Simulation summary

Task: estimate the PBE0@PBE result for In3AlAs2P2 [Cm, monoclinic] (SL with (m, n) = (4, 4)).
Answer: theoretical band gap 1.98 eV

Q: What does PBE give for MgGeP2 [I-42d, tetragonal]?
A: The theoretical band gap is 1.48 eV.
Experimentally, MgGeP2 (sphalerite, F-43m) has a band gap of 2.0 eV.

Q: What does PET-OMAD-S (machine-learned potential) give for Hf2Zr2CN3 [Cm, monoclinic] (SL with (m, n) = (4, 4))?
A: The formation energy is -1.76 eV per atom.

Q: What does LDA give for Ba2TiRuO6 [P4/mmm, tetragonal] (remark: doubtful: it includes the strain energy of another functional's geometry)?
A: The formation energy is -2.97 eV per atom.